Computed values

| Compound | Symmetry | System | Functional | Remark | Result |
|---|---|---|---|---|---|
| α-Al2O3 | R-3c | Cl on O's site next to N on O's site, charge +2, atom: Cl with 1 N at 1.80 Å and 3 Al at 2.14 to 2.30 Å, part of the defect | HSE06 ΔSCF on r2SCAN geometries | such values missed their lab check, which had only other elements | Cl 2p binding energy minus that of chlorine substituting for oxygen in charge state +1 2.07 eV |
| two-atom system of uncharged Sc and Nb in free space | - | lowest electronic state found, relative to the separate atoms | scalar-relativistic MP2 | not checked against measurements | interaction energy at a separation of 0.4 Å 2843.6 eV; interaction energy at a separation of 0.45 Å 2033.0 eV; interaction energy at a separation of 0.5 Å 1497.7 eV; interaction energy at a separation of 0.6 Å 860.7 eV; interaction energy at a separation of 0.7 Å 516.8 eV; interaction energy at a separation of 0.8 Å 307.9 eV |
| amorphous In-Zn oxide (In:Zn = 1:1) | - | O atom (bonded to 2 In and 2 Zn; 2.78 Å from the defect) at an O vacancy holding two H (charge 0; as two H on metals; the missing O was bonded to 2 In and 1 Zn; nearest metals Zn at 1.9 Å, In at 2.0 Å, In at 2.1 Å, In at 3.1 Å and In at 3.4 Å) | r2SCAN meta-GGA | such values missed their lab check; a learned potential made the glass; includes a lasting rearrangement of the glass | ¹⁷O quadrupolar coupling constant C_Q 2.13 MHz; EFG tensor asymmetry 0.31 |
| a-Si<sub>3</sub>N<sub>4</sub> | - | reaction Si-N + H2S → Si-SH + H-N of one molecule with one Si-N bond, at one 1.65 Å bond picked as typical, with the attacked Si bonded to 4 N, and the leaving N to 2 Si at an angle of 129° to the bond | r2SCAN+rVV10 | this method missed its lab check on reaction energies; a learned potential made the glass; other bonds change too; the attacked bond doesn't fully break | ΔG<sub>rxn</sub> (25 °C, each gas at 1 bar) 3.12 eV; ΔG<sub>rxn</sub> (400 °C, each gas at 1 bar) 3.84 eV; ΔG<sub>rxn</sub> (900 °C, each gas at 1 bar) 4.76 eV |
| unsupported (010) nanosheet comprising 6 cationic layers of orthorhombic Pca21-HfO<sub>2</sub> | - | polar axis c, with 1 × (3 O replaced by 2 N) on each face per 26 Å² cell | r2SCAN+rVV10 | not checked against measurements | surface energy σ (mean of both faces, relative to the crystal and free NH3 and H2O at 0 K) 5.49 J/m²; excess energy over the bulk monoclinic (P21/c) polymorph and free NH<sub>3</sub> and H<sub>2</sub>O molecules at 0 K 1549.1 meV per cation; energy of the uncleaved crystal above the bulk monoclinic phase (space group P21/c) 44.8 meV per cation; reaction energy per 3 O replaced by 2 N in the bare film, consuming NH<sub>3</sub> and releasing H<sub>2</sub>O (negative if favorable) 5.198 eV; absolute difference in E<sub>vac</sub> between the top and bottom surfaces 0.00 eV; ionisation energy minus that of the adsorbate-free film (taken from the bulk valence band edge, mean of both sides) -0.29 eV |
| amorphous oxide with a metal composition of In:Ga:Zn = 1:3:2 | - | Zn atom (neighbours O at 1.93, 2.03, 2.03 and 2.05 Å; nearest metal Ga at 2.73 Å; 4.69 Å from the defect) at an O vacancy (charge +1; the missing O was bonded to 1 In, 1 Ga and 2 Zn; nearest metals Ga at 1.6 Å, Zn at 1.8 Å, In at 2.6 Å, Zn at 2.8 Å and Ga at 3.4 Å) | HSE06 on r2SCAN geometries | not checked against measurements; a learned potential made the glass; the isotropic part lacks core polarization; this form is never the stable one in HSE06 | isotropic value of the ⁶⁷Zn hyperfine A tensor 10.7 MHz; principal value of A(⁶⁷Zn) with the smallest magnitude 9.8 MHz; ⁶⁷Zn hyperfine principal value (intermediate in magnitude) 10.1 MHz; ⁶⁷Zn hyperfine coupling A<sub>zz</sub> (largest-magnitude principal value) 12.2 MHz |
| amorphous SiBCN with 8 at.% H (Si<sub>28</sub>B<sub>24</sub>N<sub>54</sub>C<sub>8</sub>H<sub>10</sub> model) | - | reaction B-C + NH3 → B-NH2 + H-C of one molecule with one B-C bond, at one 1.62 Å bond picked as typical, with the attacked B bonded to 2 N and 1 C, and the leaving C to 3 B and 1 Si at angles of 104°, 113° and 133° to the bond | rev-vdW-DF2 on r2SCAN+rVV10 geometries | the same calculation in r2SCAN+rVV10 missed its lab check on reaction energies; the glass is a bond-switching model; this glass's gap and easiest reactions may be those of defects | E(product) − E(empty glass) − E(free molecule) -0.55 eV |
| amorphous oxide with a metal composition of In:Ga:Zn = 3:1:1 | - | O atom (bonded to 3 In and 1 Ga; 2.88 Å from the defect) at interstitial H (charge +1; as a hydroxyl; nearest metals In at 2.4 Å, In at 2.5 Å, In at 2.6 Å, Ga at 3.1 Å and In at 3.1 Å) | r2SCAN meta-GGA | such values missed their lab check; a learned potential made the glass | ¹⁷O quadrupolar coupling constant C_Q -3.21 MHz; EFG tensor asymmetry 0.33 |
| gas-phase dissociative electron attachment e⁻ + GaMe(hfac) → Ga(hfac)⁻ + CH3 | - | hfac: hexafluoroacetylacetonato | r2SCAN-D4//ωB97X-D3(BJ) | not checked against measurements | minimum energy thermochemically required for the reaction at 0 K -0.56 eV |
| cubic zincblende GaN having O on 12.5% of its anion sites and compensating vacancies on 4.17% of its cation sites | - | stress-free, Ga46N42O6 cell | r2SCAN+rVV10 | - | Q<sub>Bader</sub>(Ga), mean 1.68 e; Q<sub>Bader</sub>(N), mean -1.65 e; Q<sub>Bader</sub>(O), mean -1.32 e |
| gas-phase reaction Cu(OMe) → Cu + OMe | - | - | ωB97M(2)//PBE0-D3(BJ) | not checked against measurements | ΔH<sub>diss</sub>(298 K) of the bond 253.0 kJ/mol |
| a-GaZnO_x (Ga:Zn = 2:1) | - | - | HSE06 hybrid DFT | a learned potential made the glass | valence band maximum (VBM) composition, Ga part 2 %; valence band maximum (VBM) composition, Zn part 14 %; valence band maximum (VBM) composition, O part 83 % |
| 4H-SiC | - | Y substitutional on Si, in its lowest form at each charge | r2SCAN meta-GGA | the spin is unsure; not checked against measurements | minimum eigenvalue of the elastic dipole tensor P(q = +1), electron chemical potential at the VBM (positive for a defect that expands the host) 13.1 eV; P<sub>2</sub> (principal elastic dipole components ordered P<sub>1</sub> ≤ P<sub>2</sub> ≤ P<sub>3</sub>, positive = expansive), q = +1, E<sub>F</sub> = E<sub>VBM</sub> 22.9 eV; most positive principal value of the elastic dipole tensor for charge state +1, Fermi level pinned at the VBM (positive for an expansive defect) 23.1 eV |
| EI fragmentation OsH + e⁻ → H⁺ + Os + 2e⁻ in the gas phase | - | - | ωB97M-V//ωB97X-D3(BJ) | not checked against measurements | minimum energy thermochemically required for the reaction at 0 K 16.04 eV |
| polar orthorhombic (space group No. 29) HfO<sub>2</sub> with Sn on 6.25% of cation sites and uncompensated V_O on 3.12% of the O sublattice | - | stress-free, one quasi-random Hf30Sn2O62 cell, uniform polarization reversal with the polar and spacer layers swapping roles | HSE06 on r2SCAN+rVV10 geometries | another path to the same state is lower | computed E<sub>g</sub> (at the transition state) 4.06 eV |
| zinc blende GaSb | F-43m, No. 216 | Si substitutional on Ga, charge +1, no free-carrier scattering, 1e20 defects/cm³ | HSE06 (partly with r2SCAN force constants) + T-matrix and Boltzmann transport | the same calculation in r2SCAN missed its lab check on dopants that give free carriers; the defect's scattering is probably a little low | relative reduction in κ<sub>ph</sub> (300 K) 15 %; additional thermal resistivity at 300 K 4.3 m K/kW |
| the gas-phase dissociative ionization e⁻ + AsH2Br → AsHBr + H⁺ + 2 e⁻ | - | - | CCSD(T)//ωB97X-D3(BJ) | not checked against measurements | minimum energy thermochemically required for the reaction at 0 K 16.54 eV |
| perovskite-phase SrTiO<sub>3</sub> with 1 scandium and 1 niobium co-substituted for titanium in every 8 formula units | - | lowest arrangement found, stress-free, space group P1, pseudocubic axes a ≤ b ≤ c | r2SCAN+rVV10 | not checked against measurements; functionals give different space groups | unit cell parameter a 3.931 Å; cell parameter along the b axis 3.931 Å; c lattice parameter 3.932 Å; formula-unit volume 60.76 Å³; mean bridging-anion bond angle between neighbouring octahedra 168.7 degrees; maximum angular distortion of the unit cell from 90° 0.2 degrees |
| borophosphosilicate glass with three B and two P to 14 Si (modelled as Si28B6P4O75) | - | one H2 molecule, at one cell's lowest site, centred 2.86 Å from the nearest atom of the undisturbed glass, closest contact H to B 2.84 Å | PBE0-D3(BJ) on r2SCAN+rVV10 geometries | not checked against measurements; the glass is a bond-switching model | E(host + dissolved gas) − E(host) − E(free gas) -0.15 eV |
| TiO<sub>2</sub>:Al (rutile, 2 Al_Ti + 1 V_O in 8 f.u.) | - | lowest arrangement found, (101) film strained 50% of the way to the lattice of SnO2, space group P1 | DD-PBE0 on r2SCAN+rVV10 geometries | not checked against measurements | computed E<sub>g</sub> 3.80 eV |
| silanol-terminated SiO<sub>2</sub>(101) in the α-cristobalite structure, α<sub>OH</sub> = 4.9 OH/nm² (single silanols only) | - | reaction O-H* + RuCp2 → O-Ru(C5H5)* + CpH (first ligand exchange), 1.63 nm² cell | RPBE//r2SCAN+rVV10 | not checked against measurements | ΔE<sub>ads</sub> before reaction (negative if bound) 0.20 eV; reaction energy after desorption of the gaseous product, relative to the separated reactants 2.17 eV; E<sub>rxn</sub> at the most stable site found (separated products vs. separated reactants) 2.17 eV; ΔE<sub>rxn</sub> from the separated reactants to the adsorbed products, prior to desorption 1.58 eV; energy required to desorb the gaseous product 0.60 eV |
| conversion of the ring species cyclo[CH<sub>2</sub>CH<sub>2</sub>CH<sub>2</sub>CH<sub>2</sub>CH<sub>2</sub>CH<sub>2</sub>CH<sub>2</sub>CH]* to cyclo[CH<sub>2</sub>CH<sub>2</sub>CH<sub>2</sub>CH<sub>2</sub>CH<sub>2</sub>CH<sub>2</sub>CHCH]* with release of H* onto Al/Ir-terminated IrAl(110) | - | - | r2SCAN+rVV10//rev-vdW-DF2 | the same calculation in rev-vdW-DF2 missed its lab check | activation energy (E<sub>a</sub>) relative to the adsorbed reactant state 0.51 eV |
| wurtzite GaN doped with 33.3% La on the cation sites | - | (0001) film at 0% biaxial strain, one quasi-random Ga32La16N48 cell, single domain | r2SCAN+rVV10 | - | clamped-ion e33 -1.01 C m⁻²; internal-strain contribution to the piezoelectric constant e33 2.06 C m⁻²; clamped-ion elastic constant C33 308 GPa |
| amorphous oxide with a metal composition of In:Ga:Zn = 2:1:1 | - | Zn atom (neighbours O at 1.91, 1.92, 1.94 and 2.04 Å; nearest metal Zn at 2.86 Å; 2.08 Å from the defect) at an O vacancy (charge +2; the missing O was bonded to 3 In and 1 Zn; nearest metals Zn at 2.1 Å, In at 2.2 Å, In at 2.8 Å, In at 2.9 Å and Ga at 3.1 Å) | r2SCAN meta-GGA | not checked against measurements; a learned potential made the glass; includes a lasting rearrangement of the glass; without the cell's charged background, about 0.2 eV higher per unit of positive charge; with the core hole its sign may differ | initial-state Zn 1s binding energy relative to the average for zinc in the defect-free film 0.48 eV; Zn 1s BE shift (initial state only, same atom, defective minus pristine) 0.77 eV |